First-principles data

TiTa2VSi8 (C2), neutral Si vacancy (next to 2 Si, 4 Ta and 2 Ti), 36-atom cell, from the pure elements
functional: DFT (PBEsol)
formation enthalpy: -0.08 eV

AgCuAu<sub>2</sub>Ge<sub>8</sub>P<sub>8</sub> (P2)
functional: DFT (r2SCAN)
mean bond length at the Ag site for 2-fold coordination: 2.608 Å
mean bond length at the Cu site for 2-fold coordination: 2.292 Å

BiSc<sub>2</sub>O (P4/nmm), neutral V<sub>O</sub> center, simulation box of 32 atoms
functional: DFT (PBEsol)
electronic density of states near the Fermi level (within about 0.4 eV): 0.472 states/eV per atom

Hf<sub>2</sub>Mg<sub>3</sub> (R-3m), neutral V<sub>Hf</sub> center, simulation box of 35 atoms
functional: DFT (PBEsol)
electronic density of states near the Fermi level (within about 0.4 eV): 0.669 states/eV per atom

HgCd<sub>4</sub>S<sub>3</sub>Te<sub>2</sub> (Cm), neutral Hg<sub>Cd</sub> center (next to 3 S and 1 Te), simulation box of 30 atoms
functional: PBEsol+D3
calculated gap between the highest occupied and lowest unoccupied levels: 0.000 eV

Ba2Ag (P31m), Zn substituting for Ag (site 1 of 2), 1 in 9
functional: DFT (r2SCAN)
electronic density of states near the Fermi level (within about 0.4 eV): 1.149 states/eV per atom

SnMo<sub>3</sub>S<sub>7</sub>Te (P3m1)
functional: PBEsol+DMFT
max. long-lived d moment (PM state): 0.071 μ_B
maximum equal-time d-shell moment: 1.760 μ_B

ZnBa<sub>2</sub>O<sub>3</sub> (C2/c), Sc<sub>Ba</sub> center (site 2 of 2), site fraction 1/8
functional: DFT (r2SCAN)
energy of substitution: 0.52 eV

AlZr<sub>4</sub>C<sub>2</sub>Sb(11-20) surface (P-6m2), 8.3 Å thick film
functional: DFT (r2SCAN)
electronic density of states near the Fermi level (within about 0.2 eV): 0.461 states/eV per atom

In<sub>3</sub>P<sub>2</sub>As(100) surface (C2), 6.3 Å thick film
functional: r2SCAN+D3(BJ)
γ<sub>surf</sub>: 0.83 J m-2

NbCo3Al2 (P4/mmm), Cd substituting for Al, 1 in 8
functional: hybrid DFT (HSE06)
electronic density of states near the Fermi level (within about 0.4 eV): 0.413 states/eV per atom

Al<sub>3</sub>PdTa<sub>2</sub>(10-10) surface (P6<sub>3</sub>/mmc), 13.4 Å thick film
functional: DFT (PBEsol)
electronic density of states near the Fermi level (within about 0.2 eV): 0.599 states/eV per atom

Al<sub>4</sub>AuSc<sub>5</sub>(101) surface (P4/mmm), 9.9 Å thick film
functional: DFT-LDA
electron work function: 3.79 eV

SnNbTi<sub>2</sub>(001) surface (Cmcm), 9.4 Å thick film
functional: DFT-LDA
remark: doubtful: it includes the strain energy of another functional's geometry
γ<sub>surf</sub>: 2.09 J m-2

Hf<sub>3</sub>C<sub>2</sub>Si (P6<sub>3</sub>/mmc), neutral B<sub>i</sub> center, simulation box of 36 atoms
functional: DFT (r2SCAN)
electronic density of states near the Fermi level (within about 0.4 eV): 0.252 states/eV per atom

Al<sub>3</sub>P<sub>2</sub>Sb (Imm2), neutral V<sub>Al</sub> center (next to 2 P and 2 Sb), 54-atom supercell, elemental reference states
functional: DFT (PBEsol)
formation enthalpy: 2.64 eV

gallium monoxide (GaO) (Imm2), (110) surface, 8.6 Å thick film
functional: SG4
calculated band gap: 0.00 eV

Sn<sub>2</sub>ZrHf<sub>5</sub>Ge (Amm2)
functional: SevenNet-0 (machine-learned potential)
formation energy per atom: -0.48 eV per atom

Nb<sub>2</sub>Cs<sub>5</sub>S<sub>4</sub>Cl<sub>9</sub> (Immm), vanadium substituting for niobium, site fraction 1/4
functional: hybrid DFT (HSE06)
energy of substitution: 1.34 eV

TlRb<sub>2</sub>Br<sub>3</sub>(001) surface (Immm), 21.5 Å thick film
functional: PET-OMat-S (machine-learned potential)
γ<sub>surf</sub>: 0.16 J m-2

CuAgF<sub>6</sub>(10-10) surface (R-3), 4.5 Å thick film
functional: vdW-DF-C09
E<sub>vac</sub> − E<sub>VBM</sub>: 8.70 eV

LuYLa<sub>2</sub>O<sub>6</sub> (R3)
functional: hybrid DFT (HSE06)
effective mass of electrons: 0.52 m_0

Hg<sub>2</sub>CdMgTe<sub>4</sub> (R3m)
functional: PET-OMat-S+D3(BJ) (machine-learned potential)
atomic volume: 34.5 A^3/atom

Sn<sub>3</sub>NbS<sub>8</sub> (C2/m)
functional: PET-MAD-S 1.6 (machine-learned potential)
remark: doubtful: it includes the strain energy of another functional's geometry
formation energy per atom: -0.65 eV per atom